Calculated properties

DFT (PBEsol) run on charge-compensated Ga-doped tetragonal ZrO2 (P42/nmc) with Ga on 6.25% of cation sites and vacancies on 1.56% of O sites, coherent with the (111) plane of the polar phase at 0% biaxial strain, in its own most stable orientation, one SQS supercell (Zr30Ga2O63) (remark: the same calculation in r2SCAN+rVV10 missed its lab check) finished: energy referenced to the polar Pca21 film = -1.9 meV per formula unit
rev-vdW-DF2 run on the reaction Zr(CH3O)(MeCp)2(CH3)* → Zr(cyclo[C(CH3)CHCCHCH])(CH3O)(MeCp)(CH3)* + H* on Al-terminated D023-ZrAl3(110) (remark: this method puts whole depositions too far uphill) finished: energy of reaction with all species adsorbed separately = -0.37 eV
HISS run on anatase titanium dioxide, titanium-site iron (Fe(Ti)), μ_tot(q = -1) = 5 μB, μ_tot(q = -2) = 4 μB (remark: such values missed their lab check) finished: lattice relaxation energy in charge state -1, starting from the relaxed structure of charge state -2 = 0.89 eV, S (q = -1, from the q = -2 geometry) = 12, 1D effective phonon energy ħΩ, charge -1, -1/-2 CCD = 68 meV, lattice relaxation energy in charge state -2, starting from the relaxed structure of charge state -1 = 0.83 eV, S (q = -2, from the q = -1 geometry) = 12, 1D effective phonon energy ħΩ, charge -2, -1/-2 CCD = 64 meV
TASK run on normal near-interfacial Ge-Ge bond (H added) in GeO2-on-Ge(001) model 2, 0.0 Å deep in Ge, measured from interface 1 (remark: one site in one model; one charge is only metastable; the passivant doesn't stay bonded at the defect; the same calculation in HSE06 missed its lab check) finished: energy of the +1/0 charge transition level above the valence-band maximum of germanium = 1.22 eV